Simulation summary

DFT-r2SCAN predicts that CaAu₂GaGe (#129) has a formation energy of -0.54 eV/atom.
SevenNet-l3i5+D3(BJ) (machine-learned potential) predicts that a sheet of V2CdBr6 (C2/m) (1 layer) (remark: not the ground state) has a formation energy of -0.96 eV/atom.
optB88-vdW gives Ti₂TaAl₉ (#12) (remark: doubtful: it includes the strain energy of another functional's geometry) a formation energy of -0.38 eV/atom.
rMS-RPBEl predicts that CaMg₅AlIn (#15) has a formation energy of -0.11 eV/atom.
AM05 gives Sr₂Ga₃ (#63) (remark: doubtful: it includes the strain energy of another functional's geometry) a formation energy of -0.44 eV/atom.
r²SCAN+rVV10 gives Mg₂Co₂Ge (#127) (remark: doubtful: it includes the strain energy of another functional's geometry) a formation energy of -0.03 eV/atom.
r²SCAN+D3(BJ) predicts that Sc3InGa4O12 (C2/m) (remark: doubtful: it includes the strain energy of another functional's geometry) has a formation energy of -2.75 eV/atom.
DFT (LDA) gives VMoPt₁₂Pd₂ (#139) (remark: doubtful: it includes the strain energy of another functional's geometry) a formation energy of -0.24 eV/atom.
Experimentally, CoI2O6 (phase not stated) has a formation enthalpy of -520.2 kJ/mol (298.15 K). r²SCAN+rVV10 predicts that CoI₂O₆ (#4) (remark: doubtful: it includes the strain energy of another functional's geometry) has a formation energy of -0.66 eV/atom.
r²SCAN+rVV10 predicts that Ta₂NiGe (#11) has a formation energy of -0.36 eV/atom.
DFT (LDA) predicts that BaNiSnGe₂ (#107) (remark: doubtful: it includes the strain energy of another functional's geometry) has a formation energy of -0.51 eV/atom.
DFT-PBEsol gives ZrTi₂Ru₃ (#123) a formation energy of -0.68 eV/atom.
MS-B86bl predicts that HfZr₃Co₄Ni₄Zn₄ (#215) (remark: doubtful: it includes the strain energy of another functional's geometry) has a formation energy of -0.32 eV/atom.
DFT-PBEsol predicts that NiSn₄ (#68) has a formation energy of -0.16 eV/atom.
PET-OMat-S (machine-learned potential) gives Ta₂MoPd (#123) a formation energy of -0.20 eV/atom.
PET-OMat-S (machine-learned potential) gives Cd₆Se₄TeS (#21) a formation energy of -0.59 eV/atom.
r²SCAN+SOC gives HfNbSn (#139) (remark: doubtful: it includes the strain energy of another functional's geometry) a formation energy of -0.36 eV/atom.
PET-OMat-S (machine-learned potential) gives Ca₂Ni₂Zn (#71) a formation energy of -0.25 eV/atom.
MS1 gives Sr₃Pd₄Bi₂Sb₂ (#164) (remark: doubtful: it includes the strain energy of another functional's geometry) a formation energy of -0.73 eV/atom.
DFT-r2SCAN gives MgAg₂SiTe₃S (#8) a formation energy of -0.42 eV/atom.
DFT-HSE06 predicts that CsAc₂F₇ (#65) has a formation energy of -4.02 eV/atom.
mBEEF predicts that RhAl₃S₆ (#148) (remark: doubtful: it includes the strain energy of another functional's geometry) has a formation energy of -0.97 eV/atom.
DFT-r2SCAN predicts that LaZnSi (#109) has a formation energy of -0.71 eV/atom.
DFT-HSE06 gives Sr2Ir3CuGa4 (P-4m2) a formation energy of -0.53 eV/atom.
DFT (LDA) predicts that Sn₂Mo₂S₅Se₃ (#8) (remark: doubtful: it includes the strain energy of another functional's geometry) has a formation energy of -0.48 eV/atom.
DFT (LDA) predicts that Ag₂CuSnSe₄ (#121) (remark: doubtful: it includes the strain energy of another functional's geometry) has a formation energy of -0.15 eV/atom.
DFT-PBEsol gives Mg₅S₃Te₂ (#71) a formation energy of -1.17 eV/atom.
AM05 predicts that Hg₄STe₃ (#115) (remark: doubtful: it includes the strain energy of another functional's geometry) has a formation energy of -0.13 eV/atom.
r²SCAN+D3(BJ)-ATM predicts that CsRhSe₂ (#164) has a formation energy of -0.83 eV/atom.
optB88-vdW predicts that Ru₄Ir₅Co₃ (#156) (remark: doubtful: it includes the strain energy of another functional's geometry) has a formation energy of 0.09 eV/atom.
PET-MAD-S 1.6 (machine-learned potential) gives AuGa (#62) a formation energy of -0.21 eV/atom.
DFT-PBEsol gives Sc₄AsTeSe₃ (#8) a formation energy of -1.50 eV/atom.